Simulation summary

r2SCAN+rVV10 gives orthorhombic Li₂CdGeO₄ (Pmn2₁, No. 31) a magnetization M of 0.00 μB per atom. GGA-PBE gives hexagonal Mg₃Pd₂AgIn₃ (P6̄2m, No. 189) a magnetization M of 0.00 μB per atom. HSE06 hybrid DFT predicts that orthorhombic NaBaInAs₂ (Cmc2₁, No. 36) has a magnetization M of 0.00 μB per atom. GGA-PBEsol gives Zr3Re3Si2B (P-62m) a magnetization M of 0.00 μB per atom. r2SCAN meta-GGA gives rhombohedral ZnCN₂ (R3m, No. 160) a magnetization M of 0.00 μB per atom. r2SCAN+U predicts that monoclinic Fe₂O(PO₄) (C2/c, No. 15) has a magnetization M of 0.00 μB per atom. r2SCAN+rVV10 predicts that SnO2 (Pnma) has a magnetization M of 0.00 μB per atom. r2SCAN+rVV10 gives tetragonal ZrSnTe (P4/nmm, No. 129) a magnetization M of 0.00 μB per atom. r2SCAN meta-GGA predicts that tetragonal LuGaAl₂ (P4/mmm, No. 123) has a magnetization M of 0.00 μB per atom. r2SCAN meta-GGA predicts that hexagonal Sc₂PbC (P6₃/mmc, No. 194) has a magnetization M of 0.00 μB per atom. r2SCAN+rVV10 gives tetragonal LiAlSn₂Sb₄ (I4̄, No. 82) a magnetization M of 0.00 μB per atom. r2SCAN+rVV10 predicts that monoclinic CsAgZnTe₂ (P2₁/c, No. 14) has a magnetization M of 0.00 μB per atom. r2SCAN meta-GGA gives cubic Li₂CaGe (Fm3̄m, No. 225) a magnetization M of 0.00 μB per atom. GGA-PBEsol gives cubic ScNi (Pm3̄m, No. 221) a magnetization M of 0.00 μB per atom. r2SCAN meta-GGA predicts that rhombohedral TlRhS₂ (R3̄m, No. 166) has a magnetization M of 0.00 μB per atom. r2SCAN meta-GGA gives rhombohedral MgAl₂Se₄ (R3̄m, No. 166) a magnetization M of 0.00 μB per atom. r2SCAN+rVV10 gives matlockite-type CaIF (P4/nmm) a magnetization M of 0.00 μB per atom. HSE06 hybrid DFT predicts that orthorhombic Na₂AgAs (Cmcm, No. 63) has a magnetization M of 0.00 μB per atom. r2SCAN meta-GGA gives YPtSi (P-6m2) a magnetization M of 0.00 μB per atom. r2SCAN+rVV10 predicts that orthorhombic K₂CuBi (Cmcm, No. 63) has a magnetization M of 0.00 μB per atom. r2SCAN+rVV10 gives ThCr2Si2-type SrPd₂Sb₂ a magnetization M of 0.00 μB per atom. r2SCAN meta-GGA gives trigonal AcTaSiO₆ (P312, No. 149) a magnetization M of 0.00 μB per atom. r2SCAN meta-GGA predicts that orthorhombic Cs₃AgSi₄ (Pmmn, No. 59) has a magnetization M of 0.00 μB per atom. r2SCAN+rVV10 predicts that trigonal SrLa₂Pb₂As₄ (P3̄m1, No. 164) has a magnetization M of 0.00 μB per atom.